the gas-phase dissociative ionization e⁻ + InH2(NMe3) → InH(NMe3)⁺ + H + 2 e⁻ by CCSD(T)//ωB97X-D3(BJ) (remark: not checked against measurements) → thermochemical threshold energy at 0 K 8.37 eV
gas-phase reaction e + YFCl2 → YFCl + Cl⁺ + 2e by r2SCAN-D4//ωB97X-D3(BJ) (remark: not checked against measurements) → thermochemical threshold energy at 0 K 18.32 eV
gas-phase ion-pair formation e⁻ + ZrCl3(NHMe) → ZrCl3⁻ + NHMe⁺ (rearranged) + e⁻ by B2GP-PLYP-D3(BJ)//ωB97X-D3(BJ) (remark: not checked against measurements; a ground state's spin is unsure; spin-contaminated) → thermochemical threshold energy at 0 K 8.78 eV
gas-phase dissociative ionization e⁻ + ScCl2(OMe) → ScCl(OMe)⁺ + Cl + 2 e⁻ by B2GP-PLYP-D3(BJ)//ωB97X-D3(BJ) (remark: not checked against measurements) → thermochemical threshold energy at 0 K 11.62 eV